First-principles data

formula	system	method	remark	result
TaRu/InAlAs2 (001) Schottky junction	-	DFT (r2SCAN)	-	interfacial energy per unit area (γ_int) 0.60 J m-2
hexagonal Co (10-11)/CaO2 (001) interface	-	r²SCAN+rVV10	this method failed a lab check: work of separation	work of separation (WoS) 4.39 J m-2
Fd-3m ZrW2(111) on Fm-3m ZrO2(111)	-	r²SCAN+rVV10 with HSE06 band edges	this method failed a lab check: a barrier's change between two metals on one substrate	ΦBn 1.00 eV; ΦBp 4.00 eV
a-Zr0.8P0.2O1.28N0.55/GaN	-	r²SCAN with hybrid band edges	a learned potential made the glass; this method failed a lab check: barrier for electrons	conduction-band offset ΔEc (Zr0.8P0.2O1.28N0.55 relative to GaN) 1.102 eV
BiScO3/PbTiO3 on PbTiO3(001)	-	a dielectric-dependent hybrid + SOC	this method failed a lab check: barrier for electrons	ΔEc (PbTiO3 relative to BiScO3) -1.138 eV
LaPb3 (100)/IrF3 (10-11) interface	-	r²SCAN+rVV10	-	minimum interfacial distance 2.23 Å
Pt (001)/Al2SiO5 (001) (andalusite type) stack	-	r²SCAN+rVV10	-	equilibrium interfacial distance d0 1.95 Å
HfO2 (010) (Pbca)/InBO3 (10-11) stack	-	r²SCAN+rVV10 with HSE06 band edges	-	ΔEv (HfO2 relative to InBO3) 0.12 eV; ΔEc (HfO2 relative to InBO3) 1.37 eV
GeSe (001)/triclinic HfZrO4 (001) [baddeleyite (001)] interface	-	r²SCAN+rVV10	-	work of separation (WoS) 0.49 J m-2; minimum interfacial distance 2.01 Å; interface dipole Δ -0.01 eV
In2O3 (100)/La2SiO5 (100) interface	-	r²SCAN+rVV10	-	work of separation (WoS) 1.90 J m-2; minimum interfacial distance 2.08 Å; interface dipole Δ 2.20 eV
InGaAs2 (100) [zincblende (110)]/SiO2 (100) (P41212) interface	-	r²SCAN+rVV10	-	minimum interfacial distance 1.81 Å
Be substituting for Ge or Si at the interface between Si0.5Ge0.5 and the Ge(001) substrate	1.55×10¹⁴ cm⁻²	hybrid DFT (HSE06)	the alloy is an ordered stand-in	segregation energy from bulk Ge 0.08 eV; segregation energy from bulk Si0.5Ge0.5 -0.49 eV; relative solute energy in bulk Si0.5Ge0.5 (solute in bulk Ge taken as zero) 0.57 eV
cubic C (111)/cubic GeTe (100) interface	-	r²SCAN+rVV10	-	minimum interfacial distance 2.08 Å
Nb3Rh on β-Ga2O3(001)	-	r²SCAN with HSE06 band edges	this method failed its lab check	ΦBn 0.03 eV; ΦBp 4.16 eV
Te in place of As or P at the interface of In0.5Ga0.5P on GaAs(001)	1.56×10¹⁴ per cm²	hybrid DFT (HSE06)	-	energy difference ΔE (As site in the bulk-like region of GaAs minus main interfacial site) -0.01 eV; energy of the As-site substitutional defect in the first atomic layer on the GaAs side, relative to the primary interface site -0.01 eV; energy at the P site in the second atomic layer of In0.5Ga0.5P relative to the main interface site 0.00 eV; energy difference ΔE (P site in the bulk-like region of In0.5Ga0.5P minus main interfacial site) 0.00 eV
AgInS2 (103)/AgGaSe2 (103) stack, coincidence cell 4	-	r²SCAN+rVV10 with dielectric-dependent hybrid r²SCAN band edges	not checked against measurements	ΔEv (AgInS2 relative to AgGaSe2) -0.36 eV; ΔEc (AgInS2 relative to AgGaSe2) -0.21 eV